{"formula": "4H-carborundum", "case": "H_i–Mg_Si pair, 4H host, defect charge 0, C1 with pseudo-Cs symmetry", "xc": "RPBE at r2SCAN's lattice", "defect bond length d_H-C from a single-k-point calculation in the 96-site supercell [angstrom]": 1.099}
{"formula": "cubic diamond (carbon)", "case": "H_i–Be_C pair, defect charge -1, Cs point symmetry", "xc": "PBEsol at r2SCAN's lattice", "H–C bond length at the defect [angstrom]": 1.208, "Be–H bond length at the defect [angstrom]": 1.221}